First-principles data

According to DD-PBE0, interstitial H in amorphous In2O3 (in cells of 150 atoms) (mean over sites, Fermi level at the conduction band minimum, against ½H2) (remark: a learned potential made the glass; not checked against measurements) has a formation energy at charge +1 of -1.09 eV and a ΔE_f for q = -1, considering only hydridic H for q = -1 of 1.53 eV.

At the HISS level, the O interstitial near the interfaces of a HfO2/SiO2/Si(110) gate stack (4.1 Å into the amorphous HfO2 from interface 3, the second interface of SiO2 with HfO2, bonded to 2 Hf + 1 O at charge 0, bonded to 3 Hf at charge -2, Fermi level at the VBM of Si, against O2 molecules) (remark: one site in one model; not checked against measurements) shows a formation energy of the defect with charge q = 0 of 0.52 eV.

At the RPBE//rev-vdW-DF2 level, adsorbed RuCl2(CO) on Al/Ru-terminated RuAl(110) (remark: the same calculation in rev-vdW-DF2 missed its lab check) shows a formation energy relative to Ru(s), CH4(g), H2O(g), HCl(g) and H2(g) of 0.72 eV.

At the HISS level, Al-on-Zr substitutional defect near the amorphous ZrO2/amorphous Al2O3 heterointerface (2.7 Å into the amorphous ZrO2 from interface 1, at a site bonded to 8 O, Fermi level at the VBM of amorphous ZrO2, against fcc Al and hcp Zr) (remark: one site in one model; includes a wider rearrangement of the stack; a hybrid's energy for a metal is a doubtful reference; not checked against measurements) shows a formation energy of the defect with charge q = +1 of 2.30 eV.